Simulation summary

N_O near the interface of the SiO2-capped polar faces of GaN, 2.6 Å from the N-face GaN (000-1) interface (interface 2) into the amorphous SiO2, bonded to 2 Si by DFT-r2SCAN (remark: one site in one model; shallow levels aren't counted; includes a wider rearrangement of the stack) => stable charge state at the VBM of GaN 2 e, stable defect charge state at EF = EC of GaN -1 e